Simulation summary

According to r2SCAN+D3(BJ), Ti2Sn2S7Se (P3m1, no. 156) has an enthalpy of formation of -1.0 eV per atom. According to OFR2, TiNbAl6 (Cmmm, no. 65) (remark: doubtful: it includes the strain energy of another functional's geometry) has an enthalpy of formation of -0.4 eV per atom. At the r2SCAN-L level, MgPdNiIn (F-43m) shows an enthalpy of formation of -0.4 eV per atom. At the r2SCAN+SOC level, Ta6IrRh (Pm-3, no. 200) shows an enthalpy of formation of -0.5 eV per atom. According to DFT-PBEsol, BaAgBi (P63/mmc) has an enthalpy of formation of -0.7 eV per atom. According to SG4, Cs3Na3Bi2 (P3m1, no. 156) has an enthalpy of formation of -0.3 eV per atom. At the SG4 level, YPdAu4 (R3m, no. 160) shows an enthalpy of formation of -0.5 eV per atom. According to DFT-HSE06, Mn2Ru4SiGe (P4/mmm) has an enthalpy of formation of -0.5 eV per atom. At the DFT-r2SCAN level, TaSi5C6 (P-4m2) shows an enthalpy of formation of -0.2 eV per atom. According to RPA@r2SCAN, SnCd3Se4 (I4/mmm, no. 139) has an enthalpy of formation of -0.6 eV per atom. At the PET-MAD-S 1.6 (machine-learned potential) level, YHfGe (I4/mmm, no. 139) shows an enthalpy of formation of -0.8 eV per atom. At the optPBE-vdW level, CoIr2Si4 (C2/m, no. 12) (remark: doubtful: it includes the strain energy of another functional's geometry) shows an enthalpy of formation of -0.4 eV per atom.